DFT results

Ru at an interstitial site (Ru_i) in m-HfO2 (charge state 0) was studied in r2SCAN (remark: such values missed their lab check), where its defect-induced change in the 1s binding energy of one oxygen atom 4.1 Å from the center of the defect (initial-state model, relative to the perfect crystal) equals 0.17 eV.
the reaction AlH(CH3)2* → AlH(CH3)* + CH3* on Al/Ni-terminated NiAl(110) precovered with 12.8 Al per nm² (0.94 nm² cell) was studied in rev-vdW-DF2 (remark: this method missed its lab check on clean surfaces' barriers; the surface itself rearranges), where its ETS − EIS, with the adsorbed reactant as initial state equals 0.27 eV, its Ea,app (from the gas-phase reactant) equals -1.11 eV and its ETS(covered) − ETS(clean), both relative to the gas phase equals 0.29 eV.
Within LAK + Boltzmann transport with a constant relaxation time, Mg3Cd (P63/mmc) (r2SCAN structure) (remark: the same calculation in r2SCAN missed its lab check on Hall coefficients for a constant mean free path) is found to have a 295 K ordinary Hall coeff. (low field, B along a, − for electrons, + for holes) of 2.35 ×10⁻¹⁰ m³/C, a low-field ordinary RH (295 K, H ∥ c) of 1.21 ×10⁻¹⁰ m³/C and an ordinary Hall effect (OHE) coefficient averaged over orientations at 295 K (weak field, negative for electrons) of 1.97 ×10⁻¹⁰ m³/C.
Within LAK on r2SCAN geometries, an O atom (bonded to 1 In, 1 Ga and 1 Zn; 3.12 Å from the defect) at an O vacancy holding one H (charge +1; as H on metal; the missing O was bonded to 2 In and 2 Zn; nearest metals Zn at 1.8 Å, Zn at 1.9 Å, In at 2.0 Å, In at 2.6 Å and In at 3.7 Å) in amorphous In-Ga-Zn oxide (In:Ga:Zn = 4:2:3) (remark: such values missed their lab check; a learned potential made the glass) is found to have a NQCC C_Q for ¹⁷O of 4.17 MHz.
One NO molecule in carbon-doped oxide (SiCOH) with two CH3 for every three Si (amorphous Si27C18O45H54 model) (at the transition state in the bottleneck of one simulation cell, centered 1.74 Å from the nearest atom of the unperturbed glass, shortest contact O···H 2.51 Å) was studied in r2SCAN+rVV10 (remark: the glass is a bond-switching model; the search can miss sites where the gas takes an electron or reacts; what the saddle joins is unconfirmed; the top is approximate, as no saddle converged), where its largest harmonic wavenumber of the guest species with the host immobilized equals 1970 1/cm, its 2nd highest guest harmonic frequency in the frozen-host approximation equals 120 1/cm, its 3rd highest harmonic frequency of the guest (host atoms fixed) equals 110 1/cm, its ω_harm of the guest (4th highest mode, fixed host) equals 80 1/cm and its ω_harm of the guest (5th highest mode, fixed host) equals 50 1/cm.
Within a collision-limit estimate on ωB97M-V//PBE0-D3(BJ) with Lindemann falloff, the gas-phase reaction Nb(CH3)3Cl2 → Nb(CH3)2Cl2 + CH3 (remark: not checked against measurements) is found to have an upper-limit log10 k (k in s⁻¹) at 300 °C with 100 Pa of N2 as bath gas of 2.0.
Within transition-state theory on optB88-vdW//r2SCAN+rVV10, the reaction [C4H9S]* + Hf(NMe2)4 → NMe2* + [C4H9S]Hf(NMe2)3* (Hf(NMe2)4 = tetrakis(dimethylamido)hafnium) at a full inhibitor layer of diethyl sulfide (bound by Et2S → C4H9S* + ½ H2; 2.7 per nm²), less one molecule per cell, on bare Cu(111) (1.48 nm² cell, gas at 10 Pa) (remark: not checked against measurements; with estimated vibrations) is found to have a log10(k/s⁻¹) from the adsorbed state at 250 °C of -7.6.
Within r2SCAN-D4//PBE0-D3(BJ), the gas-phase reaction Hf(MeCp)I3 → Hf(MeCp)I2 + I (remark: not checked against measurements) is found to have a bond dissociation enthalpy at 298 K of 331.0 kJ mol⁻¹.
The reaction O-H* + Mo(NMe2)4 → O-Mo(NMe2)3* + HNMe2 (Mo(NMe2)4 = tetrakis(dimethylamido)molybdenum) on OH-terminated amorphous TiO2 (4.1 OH nm⁻²) (surface cell area 1.46 nm²) was studied in HSE06-D3(BJ)//r2SCAN+rVV10 (remark: not checked against measurements; one patch of a glass that a learned potential made), where its reaction energy to the adsorbed products, relative to the separated reactants equals -2.47 eV, its ΔE_rxn (separated reactants → separated products) equals -1.55 eV and its reaction energy for desorption of the gaseous product equals 0.92 eV.
the bond-breaking step that turns adsorbed N(CH3)2 into adsorbed CH3NCH2 plus hydrogen adatom on Al/Ir-terminated IrAl(110) was studied in optB88-vdW//rev-vdW-DF2 (remark: the same calculation in rev-vdW-DF2 missed its lab check), where its ETS − EIS, with the adsorbed reactant as initial state equals 0.51 eV.
The initial uptake of SiH3(NSi2H6) after the inhibitor aniline (100 Pa; a full layer wherever it stays) on bare W(110) vs. amorphous Si3N4 (4.3 nm⁻² NH2, 4.3 nm⁻² NH) (10 Pa precursor partial pressure) was studied in transition-state theory on r2SCAN+rVV10 (no better than guessing on published processes) (remark: this method missed its lab check on sticking probabilities; first steps on ideal surfaces, not a film's selectivity; one patch of a glass that a learned potential made; the slab has a lower form; this approach missed its lab check on selectivity; uptake on Si3N4 may be too low; uptake on W(110) is rough), where its base-10 logarithm of the uptake rate on W(110) relative to Si3N4 at 150 °C equals 9.0, its base-10 logarithm of the uptake rate on W(110) relative to Si3N4 at 250 °C equals 8.3 and its base-10 logarithm of the uptake rate on W(110) relative to Si3N4 at 350 °C equals 7.8.
Within r2SCAN, a free-standing [2-1-10] nanowire (d = 0.58 nm) of MoP (P-6m2) (6 atoms/cell, cell formula Mo3P3) (remark: this method missed its lab check on elements' work functions; magnetic here, unlike the bulk, perhaps spuriously) is found to have a work function of 4.27 eV.